First-principles data

[optB88-vdW//rev-vdW-DF2] Mo(CH2CHCHCH2)(CH2CHCCH2)* on Mo(110) (remark: the same calculation in rev-vdW-DF2 missed its lab check): formation energy relative to Mo(s), CH4(g) and H2(g) = 5.52 eV
[HSE06 ΔSCF] N-incorporated SiO2 on Si(001), Si atom (bonded to 1 H at 1.50 Å, 1 N at 1.75 Å and 2 Si at 2.33 to 2.35 Å; bonded to the added H; 1.3 Å into the Si from the interface) at a regular Si-Si bond with added H (charge -1; 1.2 Å into the Si from the interface) in a stack (remark: atoms' shifts narrowly missed their lab check; one small model of the interface; atoms move off their sites; the frozen core made Si's shifts 12% too large in test molecules): Si 2p binding energy minus its mean over interior atoms of the silicon without the defect = 0.35 eV
[HSE06 on r²SCAN+rVV10 geometries] wurtzite-type GaN with zinc substituted on 16.7% and niobium on 8.33% of the cation sites, 0 GPa, one Ga36Zn8Nb4N48 quasirandom supercell, lowest of the unconstrained ferroelectric switching paths found, 48 formula units (remark: not checked against measurements): switching barrier E_b = 102.2 meV per formula unit
[optB88-vdW//rev-vdW-DF2] CrB-type tantalum monoboride (remark: not checked against measurements): ΔE_f = -0.76 eV/atom
[r²SCAN+rVV10] wurtzite CoO(0001) with 5.7 bridging OH per nm² (a model of cobalt's native oxide), HfCl4 adsorbed on a full inhibitor layer of butanethiol (bound by BuSH + OH* → C4H9S* + H2O; 5.7 per nm²), less one molecule per cell,, 1.40 nm² cell (remark: not checked against measurements; includes a rearrangement of the surface): adsorption energy for molecular (undissociated) adsorption, negative if favourable = -1.04 eV
[CCSD(T)//PBE0-D3(BJ)] gas-phase reaction Si(NMe2)3(OMe) → SiH(NMe2)3 + HCHO (remark: not checked against measurements): one-step activation enthalpy at 298 K = 316.9 kJ/mol
[rev-vdW-DF2] SiH* dissociation to H* and Si* on the Ir(111) surface (remark: the saddle is mainly another motion than the bond's breaking): stretched Si-H bond length in the TS geometry (bond breaking) = 1.54 angstrom, imaginary frequency of the transition state (magnitude, rigid slab) = 741 cm-1, net QTAIM charge on the adsorbate in the transition state = 0.92 e, ZPE correction to the forward barrier = -0.05 eV
[HISS] O-vacancy defect near the interface of an amorphous La2O3 film on amorphous SiO2, 1.8 Å into the amorphous La2O3 from interface 1, total charge 0, reaction: the O vacancy + H2 → 2 H on its cations (remark: one path at one site in one model; not checked against measurements): energy of the initial state with respect to the neutral site plus free H2 = 0.26 eV
[rev-vdW-DF2//r²SCAN+rVV10] α-phase Al2O3(0001) surface after hydroxylation, with an areal density of bridging OH of 15.3 nm⁻², reaction O-H* + MgCp2 → O-Mg(C5H5)* + CpH (first ligand exchange), surface cell area 1.37 nm² (remark: not checked against measurements): adsorption energy prior to reaction, negative for binding = -1.08 eV, reaction energy from separated reactants to separated products = -0.38 eV, energy of the separated products relative to the separated reactants, at the best site found = -1.26 eV, reaction energy from separated reactants to adsorbed products, before desorption = -0.96 eV, desorption energy of the gas-phase product = 0.57 eV
[harmonic transition-state theory on RPBE//rev-vdW-DF2] reaction HBr* → Br* + H* on Si/Ti-terminated C54-TiSi2(131) (axes a < b < c) (remark: the saddle is mainly another motion than the bond's breaking): base-10 logarithm of the per-site reverse rate constant in s⁻¹ at 300 °C and unit coverages = -4.3, log10 of the reaction probability per gas-surface collision at 300 °C = -3.8
[r²SCAN+rVV10] single Mn atom on free-standing graphene with a V_C monovacancy, 6% biaxial tensile strain (remark: not checked against measurements; leaving the opening costs more): trans-sheet penetration energy barrier measured from the as-landed position = 0.87 eV
[G₀W₀@r²SCAN + r²SCAN+rVV10 relaxation energies] zinc-blende GaSb in F-43m, Ru on Ga's site (remark: an unsure finite-size correction; spin-orbit coupling matters here, and is left out; less sure for a partly filled d or f shell; a charge may not be stable; not converged with the cell's size; not checked against measurements): trap level E_t − E_v (-1/0) = 0.89 eV
[DD-r²SCAN] zinc-blende indium(III) phosphide, interstitial hydrogen, total spin moment of 1 μB in the 0 charge state and 0 μB in the -1 charge state, with a metastable structure in the 0 charge state (remark: one charge is never the lowest (negative U); such barriers missed their lab check, and real ones can be far lower): classical barrier for electron capture at charge state 0 (configuration-coordinate diagram) = 0.14 eV, activation barrier for capture of an electron at charge 0, Marcus model = 0.10 eV, Marcus barrier for hole capture in charge state -1 = 0.01 eV
[r²SCAN+rVV10] Mg/F co-substituted TiO2 (α-PbO2 type, 8 f.u., 1 Mg replacing Ti and 2 F replacing O), relaxed to zero stress, lowest-energy configuration sampled (remark: this method missed its lab check; these methods wrongly put other TiO2 phases below rutile; the α-PbO2-type cell's phonons weren't tested): E_rel (rutile reference) = -3.9 meV per formula unit
[B3LYP-D4/C-PCM with 12 explicit outer waters] aqueous [MoO(OH)3(H2O)] complex, trigonal bipyramidal, doublet: average Mo=O bond length = 1.687 angstrom, mean Mo–OH bond distance = 1.963 angstrom, d_avg(Mo–OH₂) = 2.097 angstrom, avg. no. of H-bonds donated to outer H₂O = 5, average number of hydrogen bonds accepted from outer-sphere water molecules = 5.5
[r²SCAN-D4//ωB97X-D3(BJ)] ionizing electron–molecule collision e + Ru(OH) → OH + Ru⁺ + 2e in the gas phase (remark: not checked against measurements; an atom's spin-orbit lowering may be too small): E_th (thermochemical, 0 K) = 10.86 eV
[LAK on r²SCAN geometries] amorphous In-Ga-Zn oxide (In:Ga:Zn = 4:1:1), O atom (bonded to 3 In; 3.50 Å from the defect) at an O vacancy (charge 0; the missing O was bonded to 2 In and 1 Ga; nearest metals In at 1.6 Å, In at 1.8 Å, Ga at 2.8 Å, In at 3.2 Å and In at 3.9 Å) (remark: such values missed their lab check; a learned potential made the glass; includes a lasting rearrangement of the glass): nuclear quadrupole coupling constant C_Q of ¹⁷O = 5.22 MHz
[ωB97M-V//ωB97X-D3(BJ)] gaseous Ta(NEtMe), name: (ethylmethylamido)tantalum (remark: a ground state's spin is unsure; not a one-electron transition, so may not be a spectrum's first strong band): energy of the rearranged cation relative to the cation at the neutral geometry = -0.18 eV
[r2SCAN meta-GGA] Fd-3m Ge_(1−x)As_x with x = 1.56% (6.8×10²⁰ substitutional As atoms per cm³), periodic neutral impurities, r2SCAN lattice of the undoped host (remark: not checked against measurements; rough, as the carriers share unlike valleys): theoretical strain-only band gap change ΔE_g on doping = -0.019 eV
[r2SCAN meta-GGA] amorphous InGaZnO4 (cooled at 3 K/ps), O atom (neighbours Ga at 1.88 Å (which has 3 O), Ga at 1.89 Å (4 O), In at 2.16 Å (5 O); 2.55 Å from the defect) at interstitial H (charge -1; as H on metal; nearest metals Ga at 1.6 Å, In at 2.1 Å, Zn at 2.6 Å, Zn at 3.2 Å and Zn at 3.3 Å) (remark: such values missed their lab check; a learned potential made the glass; usually not the lowest form at this charge; includes a lasting rearrangement of the glass): nuclear quadrupole coupling constant C_Q of ¹⁷O = 5.17 MHz, quadrupolar asymmetry parameter η_Q = 0.58
[HSE06//r²SCAN+rVV10] initially bare β-Si3N4(10-10), after replacing 2.3 N per nm² by 3 Cl each, reaction N(surface) + 3/2 Cl2(g) → 3 Cl(surface) + 1/2 N2(g), 1.32 nm² cell (remark: not checked against measurements; a rebuilt layer, which a real surface needn't reach): average reaction energy from zero to this coverage = -6.42 eV
[PBEsol ΔSCF on r²SCAN geometries] amorphous HfO2 between TaN(001) electrodes with 4.8 more O per nm², Hf atom (bonded to 7 O at 2.04 to 2.38 Å and 1 N at 2.36 Å; 2.5 Å into the amorphous HfO2 from the electrode's outer plane) in a stack (remark: atoms' shifts narrowly missed their lab check; one small model of the interface; the stack has a lower, rebuilt form; a final state screened by an electron from the metal, up to 1 eV under the poorly screened one; the oxide's binding energies are probably too high): offset of the solid's Fermi-referenced Hf 4f binding energy from the vacuum-referenced Hf 4f ionization energy of gaseous HfF4 = -8.25 eV
[r²SCAN molecular dynamics] pristine aluminum (100) surface, recoil ejection of Al from the surface, Al PKA (outermost, 8 Al–Al bonds to the surface), E_PKA = 4.473 eV at 0° to the outward normal, 1.27 nm² cell, 0 K, 1 trajectory: max. Al restoring force = 1.15 eV/Å, Al rise at F_max = 2.13 angstrom, zenith angle of the direction of travel as the ejected Al clears the surface = 0 °, E_kin,∥(Al) on clearing the surface = 0.00 eV, instantaneous kinetic energy of the substrate atoms as the Al breaks clear = 0.05 eV, largest slab-atom displacement at the moment the ejected Al comes clear = 0.09 angstrom
[PBE0-D3(BJ)//ωB97X-D3(BJ)] gaseous SiClI, name: chloroiodosilylene: IE_v = 9.26 eV, adiabatic IP = 8.96 eV